Computed values

| Crystal | System | Method | Remark | Result |
|---|---|---|---|---|
| gas-phase reaction GaH2(tBu) → GaH + isobutane | - | ωB97M-V | not checked against measurements | one-step activation enthalpy at 298 K 234.6 kJ mol⁻¹; Gibbs free energy of activation at 298 K and 1 bar (one step) 238 kJ mol⁻¹; Gibbs free energy of activation at 500 K and 1 bar (one step) 240 kJ mol⁻¹; Gibbs free energy of activation at 700 K and 1 bar (one step) 241 kJ mol⁻¹; single-step entropy of activation, ΔS‡, at 298 K and 1 bar -11 J/(mol K) |
| reaction MoO2F2(g) + SiHCl3(g) → MoO2(SiCl3)F(g) + HF(g) | - | CCSD(T)//ωB97X-D3(BJ) | not checked against measurements; its basis overbinds saddles with such heavy atoms, so the barrier is probably too low | Δ‡H at 298 K (singlet PES, referenced to separated reactants) 179.0 kJ mol⁻¹ |
| gas-phase reaction HF + Si(NH2)(OSiH3)3 → NH3 + SiF(OSiH3)3 | second reactant: a molecular model of an amino group on oxide; surface modeled: silicon oxynitride | PBE0-D3(BJ)//ωB97X-D3(BJ) | not checked against measurements | Δ‡H at 298 K (singlet PES, referenced to separated reactants) 6.7 kJ mol⁻¹ |
| gas-phase reaction Si(CH3)3(NHSi(CH3)3) + cyclo[OSiH2OSiH2] → Si(CH3)3(NHSiH2OSiH2OSi(CH3)3) | second reactant: a molecular model of a siloxane ring of two Si; surface modeled: silica | PW6B95-D3(BJ)//ωB97X-D3(BJ) | not checked against measurements | Δ‡H at 298 K (singlet PES, referenced to separated reactants) 32.9 kJ mol⁻¹ |
| gas-phase reaction IrO2 → Ir + O2 | - | RPBE//PBE0-D3(BJ) | the same calculation in ωB97M-V missed its lab check on main-group barriers; the saddle lies below the separated products | ΔH‡(298 K), single step 438.6 kJ mol⁻¹ |
| gas-phase reaction SnCl4 + H2O → SnCl3(OH) + HCl | - | ωB97M-V//PBE0-D3(BJ) | not checked against measurements; the barrier from the reactants' complex may be much higher | enthalpy of activation, ΔH‡, at T = 298 K for a single step, with separated reactants as the zero of enthalpy 61.1 kJ mol⁻¹; single-step Gibbs energy of the transition state relative to separated reactants at 298 K and 1 bar 100 kJ mol⁻¹; single-step Gibbs energy of the transition state relative to separated reactants at 500 K and 1 bar 127 kJ mol⁻¹; single-step Gibbs energy of the transition state relative to separated reactants at 700 K and 1 bar 153 kJ mol⁻¹ |
| gas-phase oxidative addition of H2O to PtCl2(CO) to form PtH(OH)Cl2(CO) | - | PBE0-D3(BJ)//ωB97X-D3(BJ) | the same calculation in ωB97M-V missed its lab check on activation energies | Δ‡H at 298 K (singlet PES, referenced to separated reactants) 82.2 kJ mol⁻¹ |
| gas-phase reaction HfCl4 + cyclo[NHSiH2NHSiH2] → Hf(NHSiH2NHSiH2Cl)Cl3 | second reactant: a molecular model of a silazane ring of two Si; surface modeled: silicon nitride | ωB97M-V//ωB97X-D3(BJ) | not checked against measurements; a structure keeps a stray imaginary mode | Δ‡H at 298 K (singlet PES, referenced to separated reactants) -23.0 kJ mol⁻¹ |
| gas-phase reaction Hf(MeCp)2(CH3)2 + cyclo[NHSiH2NHSiH2] → Hf(cyclo[NSiH2NHSiH2])(MeCp)2(CH3) + CH4 | second reactant: a molecular model of a silazane ring of two Si; surface modeled: silicon nitride | ωB97M-V//ωB97X-D3(BJ) | not checked against measurements; a structure keeps a stray imaginary mode | Δ‡H at 298 K (singlet PES, referenced to separated reactants) 49.3 kJ mol⁻¹ |
| gas-phase reaction Sn(tBu)(NMe2)3 + HF → Sn(tBu)F(NMe2)2 + HNMe2 | - | r²SCAN-D4//PBE0-D3(BJ) | not checked against measurements; the reactants first form a complex; the barrier from the reactants' complex may be much higher | enthalpy of activation, ΔH‡, at T = 298 K for a single step, with separated reactants as the zero of enthalpy -75.6 kJ mol⁻¹ |
| gas-phase reaction Si(OCH3)3(CH2CH2CH3) + Si(OH)(CH3)(OSiH3)2 → Si(CH3)(OSiH3)2(OSi(OCH3)2(CH2CH2CH3)) + CH3OH | second reactant: a molecular model of a silanol beside a methyl; surface modeled: a low-k organosilicate | PW6B95-D3(BJ)//ωB97X-D3(BJ) | not checked against measurements | Δ‡H at 298 K (singlet PES, referenced to separated reactants) 45.2 kJ mol⁻¹ |
| gas-phase reaction Rh(acac)(chd) + H2 → RhH(chd) + Hacac | acac: acetylacetonato, chd: 1,3-cyclohexadiene | r²SCAN-D4//PBE0-D3(BJ) | not checked against measurements; the saddle lies below the separated products; oxidative addition wasn't searched | enthalpy of activation, ΔH‡, at T = 298 K for a single step, with separated reactants as the zero of enthalpy 96.9 kJ mol⁻¹ |
| the gas-phase reaction ZnH(OSiMe3) → Zn + SiMe3(OH) | - | r²SCAN-D4//PBE0-D3(BJ) | not checked against measurements | one-step activation enthalpy at 298 K 268.7 kJ mol⁻¹ |
| gas-phase abstraction Ni(tmeda)Cl2 + CH3 → Ni(CH3N(CH3)CH2CHN(CH3)CH3)Cl2 + CH4 | tmeda: tetramethylethylenediamine | PW6B95-D3(BJ)//ωB97X-D3(BJ) | the same calculation in ωB97M-V missed its lab check on activation energies; spin-contaminated | enthalpy of activation at 298 K (doublet pathway, from separated reactants) 31.0 kJ mol⁻¹ |
| the gas-phase reaction Si(CH3)2(N(CH3)2)2 + SiH(NH2)3 → SiH(CH3)2(N(CH3)2) + Si(NH2)3(N(CH3)2) | second reactant: a molecular model of a hydride on nitride; surface modeled: silicon nitride | r²SCAN-D4//ωB97X-D3(BJ) | not checked against measurements | Δ‡H at 298 K (singlet PES, referenced to separated reactants) 85.9 kJ mol⁻¹ |
| gas-phase reaction SiHCl3 + HI → SiCl3I + H2 | - | CCSD(T)//ωB97X-D3(BJ) | the same calculation in ωB97M-V missed its lab check on activation energies; its basis overbinds saddles with such heavy atoms, so the barrier is probably too low | Δ‡H at 298 K (singlet PES, referenced to separated reactants) 191.4 kJ mol⁻¹ |
| gas-phase reaction AlF3 + HCOOH → Al(HCOO)F2 + HF | - | PW6B95-D3(BJ)//ωB97X-D3(BJ) | the same calculation in ωB97M-V missed its lab check on activation energies; the saddle lies below the separated products | Δ‡H at 298 K (singlet PES, referenced to separated reactants) -48.2 kJ mol⁻¹ |
| gas-phase silylation Nb((CH3)3CN)(N(CH3)2)3 + SiH4 → Nb((CH3)3CN)(N(CH3)2)2(SiH3) + HN(CH3)2 | - | r²SCAN-D4//ωB97X-D3(BJ) | not checked against measurements | Δ‡H at 298 K (singlet PES, referenced to separated reactants) 102.7 kJ mol⁻¹ |
| gas-phase reaction SiI3OC(CH3)(CHC(CH3)(O)) → CH3CCC(CH3)O + SiI3OH | - | ωB97M(2)//PBE0-D3(BJ) | the same calculation in ωB97M-V missed its lab check on main-group barriers | ΔH‡(298 K), single step 308.2 kJ mol⁻¹ |
| the gas-phase reaction Mo(OEt)5 → MoH(OEt)4 + MeCHO | - | ωB97M(2)//PBE0-D3(BJ) | not checked against measurements; the saddle lies below the separated products | one-step activation enthalpy at 298 K 176.2 kJ mol⁻¹ |
| insertion Zn(CH3)2(g) + SiF2(g) → Zn(SiF2CH3)(CH3)(g) | - | r²SCAN-D4//ωB97X-D3(BJ) | the same calculation in ωB97M-V missed its lab check on activation energies | Δ‡H at 298 K (singlet PES, referenced to separated reactants) -24.3 kJ mol⁻¹ |
| gas-phase reaction Mo((CH3)3CN)2(N(CH3)2)2 → Mo((CH3)3CN)2(CH3NCH2) + HN(CH3)2 | - | r²SCAN+rVV10//PBE0-D3(BJ) | the same calculation in ωB97M-V missed its lab check on main-group barriers; the saddle lies below the separated products | ΔH‡(298 K), single step 155.1 kJ mol⁻¹ |
| gas-phase oxidative addition of H2 to PtCl2(CO)2 to form PtH2Cl2(CO)2 | - | ωB97M-V//ωB97X-D3(BJ) | this method missed its lab check on activation energies | Δ‡H at 298 K (singlet PES, referenced to separated reactants) 119.2 kJ mol⁻¹ |
| gas-phase reaction Pb(OiPr)2 → Pb(OH)(OiPr) + propene | - | r²SCAN-D4//PBE0-D3(BJ) | not checked against measurements | one-step activation enthalpy at 298 K 234.3 kJ mol⁻¹ |
| gas-phase protolysis Ir(acac)(cod) + N2H4 → Ir(NH2NH)(cod) + Hacac | Hacac: acetylacetone (enol), acac: acetylacetonate, cod: 1,5-cyclooctadiene | ωB97M-V//ωB97X-D3(BJ) | this method missed its lab check on activation energies; the saddle lies below the separated products | Δ‡H at 298 K (singlet PES, referenced to separated reactants) 77.1 kJ mol⁻¹ |
| gas-phase reaction SiH3(OMe) → SiH4 + HCHO | - | PBE0-D3(BJ) | not checked against measurements | one-step activation enthalpy at 298 K 295.4 kJ mol⁻¹; single-step entropy of activation, ΔS‡, at 298 K and 1 bar -10 J/(mol K) |
| bimolecular gas-phase exchange SiCl4 + BH3 → SiHCl3 + BH2Cl | - | ωB97M-V//ωB97X-D3(BJ) | not checked against measurements | Δ‡H at 298 K (singlet PES, referenced to separated reactants) 58.9 kJ mol⁻¹ |
| reaction Ni(CH2CHCH2)2(g) + SiH4(g) → Ni(CH2CHCH2)(SiH3)(g) + CH3CHCH2(g) | - | PW6B95-D3(BJ)//ωB97X-D3(BJ) | not checked against measurements; the saddle lies below the separated products | Δ‡H at 298 K (singlet PES, referenced to separated reactants) 68.7 kJ mol⁻¹ |
| gas-phase reaction Al(C2H5)Br2 → AlHBr2 + C2H4 | - | rev-vdW-DF2//PBE0-D3(BJ) | the same calculation in ωB97M-V missed its lab check on main-group barriers | ΔH‡(298 K), single step 133.9 kJ mol⁻¹ |
| gas-phase reaction Al(dmap)Cl2 → AlHCl2 + CH3N(CH3)CH2C(CH3)O | dmap: 1-dimethylamino-2-propoxide | CCSD(T)//PBE0-D3(BJ) | the same calculation in ωB97M-V missed its lab check on main-group barriers; the saddle lies below the separated products | ΔH‡(298 K), single step 257.3 kJ mol⁻¹ |
| gas-phase reaction ScCl3 + HCOOH → Sc(HCOO)Cl2 + HCl | - | PBE0-D3(BJ)//ωB97X-D3(BJ) | the same calculation in ωB97M-V missed its lab check on activation energies; the saddle lies below the separated products | Δ‡H at 298 K (singlet PES, referenced to separated reactants) -70.1 kJ mol⁻¹ |
| gas-phase abstraction Ru(EtCp)(dmpd) + H → Ru(cyclo[C(CHCH3)CHCHCHCH])(dmpd) + H2 | dmpd: 2,4-dimethylpentadienyl | PBE0-D3(BJ)//ωB97X-D3(BJ) | the same calculation in ωB97M-V missed its lab check on activation energies | enthalpy of activation at 298 K (doublet pathway, from separated reactants) 8.0 kJ mol⁻¹ |